Computed values

## Cu (Fm-3m), Ag migration by the vacancy mechanism, path: the lowest for long-range travel, on Cu's site, paired with a vacancy of Cu
DFT (PBEsol) results
remark: this method missed its lab check
energy barrier to migration with the cell volume changed hydrostatically by -1.5%: 0.841 eV
energy barrier to migration with the cell volume changed hydrostatically by +1.5%: 0.791 eV
migration energy at -2% biaxial strain in the (111) plane for the most favorable orientation: 0.859 eV
migration energy at +2% biaxial strain in the (111) plane for the most favorable orientation: 0.786 eV
activation energy for migration in the most favorable orientation, uniaxially stressed along [100] to -1% strain: 0.787 eV
activation energy for migration in the most favorable orientation, uniaxially stressed along [100] to +1% strain: 0.766 eV